DFT results

Calculations on Ge₃Si₂C in P3m1 with r²SCAN yield a density of states N(E) averaged over approximately EF ± 0.4 eV of 0.090 states/eV per atom.

Calculations on Sn substituting for Zr in Sr2ZrAlO6 in Fm-3m (1 in 4) with LDA yield a density of states N(E) averaged over approximately EF ± 0.4 eV of 0.487 states/eV per atom.

Calculations on a neutral Te vacancy in In2SbTe in P4/mmm (32-atom cell) with r²SCAN yield a density of states N(E) averaged over approximately EF ± 0.4 eV of 0.376 states/eV per atom.

Calculations on Y2Pd3Pt3Si in P1 with HSE06 yield a density of states N(E) averaged over approximately EF ± 0.4 eV of 0.238 states/eV per atom.

Calculations on the neutral Liᵢ defect in GaB₄P₅ in R3m (30-atom simulation cell) with optB86b-vdW yield a density of states N(E) averaged over approximately EF ± 0.4 eV of 0.144 states/eV per atom.

With PBEsol, we obtain for the I_Te defect in Cu₂CdSnSe₂Te₂ in Fmm2 (1 in every 8 substituted) (remark: doubtful: the average over energy may be far from the value at the Fermi level itself, and can even change the other way) a density of states N(E) averaged over approximately EF ± 0.4 eV of 0.183 states/eV per atom.

With mBEEF, we obtain for MnCo₃B₂ in Fmm2 a density of states N(E) averaged over approximately EF ± 0.4 eV of 0.531 states/eV per atom, a degree of spin polarisation around EF of -7.24 % and a largest on-site spin moment of 3.068 μB.

Calculations on the neutral Va_Fe defect in Ti₃FeS₆ in P-31c (40-atom simulation cell) with PBEsol yield a density of states N(E) averaged over approximately EF ± 0.4 eV of 0.566 states/eV per atom, a degree of spin polarisation around EF of 0.92 %, a M_tot per cell of 3.162 μB and a largest on-site spin moment of 2.279 μB.

Calculations on the neutral Se_Bi defect (site 1 of 2) in parkerite-type Ni₃Bi₂Se₂ (28-atom simulation cell) with r²SCAN yield a density of states N(E) averaged over approximately EF ± 0.4 eV of 0.386 states/eV per atom.

Calculations on the Sb_Nb defect in Nb₂AlC MAX phase (1 in every 16 substituted) with HSE06 yield a density of states N(E) averaged over approximately EF ± 0.4 eV of 0.311 states/eV per atom.

Calculations on SrNi2Mg3 in P6/mmm with PBEsol yield a density of states N(E) averaged over approximately EF ± 0.4 eV of 0.543 states/eV per atom, a Hill-averaged shear modulus GH of 30.08 GPa, a Young's modulus E in the Hill approximation of 75.90 GPa, an elastic tensor component C11 of 81.22 GPa, an elastic tensor component C12 of 27.20 GPa and an elastic tensor component C13 of 42.45 GPa.

With HSE12, we obtain for ZrMn4In in F-43m a density of states N(E) averaged over approximately EF ± 0.4 eV of 0.323 states/eV per atom, a degree of spin polarisation around EF of -22.02 % and a largest on-site spin moment of 4.140 μB.

With r²SCAN, we obtain for the Ag_Pt defect (next to 8 Ni and 4 Pt) in Co₂Pt₅Ni₅ in C2/m (1 in every 15 substituted) a density of states N(E) averaged over approximately EF ± 0.4 eV of 0.928 states/eV per atom, a degree of spin polarisation around EF of -63.31 %, a M_tot per cell of 29.84 μB and a largest on-site spin moment of 2.165 μB.

Calculations on the Sn_Ge defect in Y₅Ge₃ in P6₃/mcm (1 in every 12 substituted) with MS-B86bl yield a density of states N(E) averaged over approximately EF ± 0.4 eV of 0.570 states/eV per atom.

With r²SCAN, we obtain for the W_V defect (site 3 of 3) in V₁₀Si₆C in P-31m (1 in every 20 substituted) a density of states N(E) averaged over approximately EF ± 0.4 eV of 0.657 states/eV per atom.

With LDA, we obtain for the neutral Va_Mn defect in YMn₂Al₂C in P4/mmm (24-atom simulation cell) a density of states N(E) averaged over approximately EF ± 0.4 eV of 0.656 states/eV per atom, a degree of spin polarisation around EF of -17.85 %, a M_tot per cell of 6.342 μB and a largest on-site spin moment of 1.754 μB.